Computed values

DFT-HSE06 run on oxygen vacancy (V_O) close to the interface between amorphous HfO2 and amorphous Al2O3, 5.2 Å from interface 2 in a-HfO2, coordinated by 4 Hf (remark: one site in one model; the glass itself may hold the carrier; this method missed its lab check) finished: thermodynamic transition level ε(0/-1) relative to the valence band maximum of amorphous HfO2 = 4.87 eV, (0/-1) charge transition level below the CBM of amorphous HfO2 = 0.68 eV, thermodynamic transition level ε(0/-1) relative to the valence band maximum of amorphous Al2O3 = 4.61 eV, (0/-1) charge transition level below the CBM of amorphous Al2O3 = 0.83 eV, thermodynamic transition level ε(-1/-2) relative to the valence band maximum of amorphous HfO2 = 5.18 eV, (-1/-2) charge transition level below the CBM of amorphous HfO2 = 0.37 eV
DFT-HSE06 run on interstitial oxygen near the interface between amorphous HfO2 and the underlying amorphous SiO2, within the a-SiO2 film, 0.7 Å away from interface no. 2, (1 Hf, 1 Si)-coordinated at net charge 0, (2 Hf, 1 Si)-coordinated at net charge -2 (remark: one site in one model; a metastable level; the defect moves or rebonds away from this site; its depth differs with its charge; this method missed its lab check) finished: thermodynamic transition level ε(0/-1) relative to the valence band maximum of amorphous HfO2 = 2.15 eV, (0/-1) charge transition level below the CBM of amorphous HfO2 = 3.41 eV, thermodynamic transition level ε(0/-1) relative to the valence band maximum of amorphous SiO2 = 2.62 eV, (0/-1) charge transition level below the CBM of amorphous SiO2 = 4.85 eV